With rev-vdW-DF2, we obtain for the reaction cyclo[C(C(CH2)2)CCHC(CH3)CHCH]* → cyclo[C(C(CH)(CH2))CCHC(CH3)CHCH]* + H* on Ru(10-15) a length of the breaking C-H bond in the transition state of 1.62 Å, an imaginary frequency of the transition state (magnitude, rigid slab) of 929 cm^-1, a net charge on the adsorbate at the saddle point (Bader partitioning) of -1.15 e and a ZPE(TS) − ZPE(reactant state) of -0.12 eV.
With rev-vdW-DF2, we obtain for the reaction CCHCHCCHCHC* + O* → CCHCHCCHCC* + OH* on Rh(211) a length of the breaking C-H bond in the transition state of 1.49 Å, a length of the forming H-O bond in the transition state of 1.16 Å, an imaginary frequency of the transition state (magnitude, rigid slab) of 1279 cm^-1, a net charge on the adsorbate at the saddle point (Bader partitioning) of -1.50 e and a ZPE(TS) − ZPE(reactant state) of -0.15 eV.
With rev-vdW-DF2, we obtain for the reaction cyclo[CCCH(O)CHCHCH]* + O* → cyclo[CCCCH(O)CHCH]* + OH* on Mo(321) a length of the breaking C-H bond in the transition state of 1.40 Å, a length of the forming H-O bond in the transition state of 1.23 Å, an imaginary frequency of the transition state (magnitude, rigid slab) of 1338 cm^-1, a net charge on the adsorbate at the saddle point (Bader partitioning) of -3.29 e and a ZPE(TS) − ZPE(reactant state) of -0.16 eV.
Calculations on CH3NHCH2(ads) → CH3NHCH(ads) + H(ads) on the Ir(111) surface with rev-vdW-DF2 yield a length of the breaking C-H bond in the transition state of 1.44 Å, an imaginary frequency of the transition state (magnitude, rigid slab) of 709 cm^-1, a net charge on the adsorbate at the saddle point (Bader partitioning) of 0.00 e and a ZPE(TS) − ZPE(reactant state) of -0.15 eV.
With rev-vdW-DF2, we obtain for CHCHCHCHC(ads) → CCHCHCHC(ads) + H(ads) on Al-terminated θ-phase CuAl2(001) a length of the breaking C-H bond in the transition state of 1.61 Å, an imaginary frequency of the transition state (magnitude, rigid slab) of 934 cm^-1, a net charge on the adsorbate at the saddle point (Bader partitioning) of -4.06 e and a ZPE(TS) − ZPE(reactant state) of -0.16 eV.
With rev-vdW-DF2, we obtain for CH2* + O* → CH* + OH* on Pt(111) a length of the breaking C-H bond in the transition state of 1.34 Å, a length of the forming H-O bond in the transition state of 1.30 Å, an imaginary frequency of the transition state (magnitude, rigid slab) of 1549 cm^-1, a net charge on the adsorbate at the saddle point (Bader partitioning) of -0.63 e and a ZPE(TS) − ZPE(reactant state) of -0.15 eV.